Computed values

We ran GGA-PBE on zinc-blende gallium phosphide (space group F-43m, No. 216) and found that its bulk modulus is 77 GPa. Experimentally, GaP (F-43m) has a bulk modulus of 89 GPa (cubic).